crystal, symmetry, theory, result
Si2BP, I-42d, HSE06 hybrid DFT, volume 15.1 Å³/atom
sodium trititanate, "P21/m, monoclinic", HSE06 hybrid DFT, net moment 0.00 μB/atom